DFT results

With r2SCAN meta-GGA, we obtain for magnesium sulphide in R3m, rhombohedral a computed band gap of 4.14 eV.
Calculations on CuTaF6 in R-3, rhombohedral with r2SCAN meta-GGA yield a computed band gap of 1.33 eV.
Calculations on MgHgSi2As4 in I-4, tetragonal with r2SCAN meta-GGA yield a computed band gap of 1.14 eV.
With r2SCAN meta-GGA, we obtain for strontium tellurate in Pbcn, orthorhombic a computed band gap of 3.18 eV.
With r2SCAN+rVV10, we obtain for tetragonal TmAgTe2 (remark: 4f levels left out) a computed band gap of 1.04 eV.
With r2SCAN meta-GGA, we obtain for beryllium diphosphide in P41212, tetragonal a computed band gap of 1.54 eV.
With r2SCAN meta-GGA, we obtain for Na3La2(BO3)3 in Amm2, orthorhombic a computed band gap of 4.42 eV.
With r2SCAN+rVV10, we obtain for SiSeS in Ima2 a computed band gap of 2.54 eV.